Calculations on Co1 N4 Sc2 V1 in P2_1/c with r2SCAN yield a density of 5.35 g/cm³, an energy above competing phases of 110 meV/atom, a cohesive energy of 5.90 eV/atom and a states at Fermi level of 0.29 per eV per atom.

Calculations on O7 S1 Ti2 in C2/c with r2SCAN+rVV10 yield a density of 3.65 g/cm³ and an energy above competing phases of 15 meV/atom.